Calculations on Sc6FeP2 [Pmc21] with r²SCAN yield a mean Bader charge (Sc) of 1.28 e, a mean Bader charge (Fe) of -3.22 e and a mean Bader charge (P) of -2.23 e.
With r2SCAN+U+rVV10, we obtain for monoclinic NH4Fe(HCO2)Cl2 [C2/c, No. 15] a mean Bader charge (N) of -1.17 e, a mean Bader charge (H) of 0.42 e, a mean Bader charge (Fe) of 1.43 e, a mean Bader charge (C) of 1.70 e, a mean Bader charge (O) of -1.29 e and a mean Bader charge (Cl) of -0.74 e.
Calculations on monoclinic Ba2PtAu6Bi [C2/m, No. 12] with r²SCAN yield a mean Bader charge (Ba) of 1.44 e, a mean Bader charge (Pt) of -0.43 e, a mean Bader charge (Au) of -0.42 e and a mean Bader charge (Bi) of 0.05 e.
With r2SCAN+rVV10, we obtain for monoclinic Rb2GeTe2Se [C2/m, No. 12] a mean Bader charge (Rb) of 0.80 e, a mean Bader charge (Ge) of 0.71 e, a mean Bader charge (Te) of -0.76 e and a mean Bader charge (Se) of -0.79 e.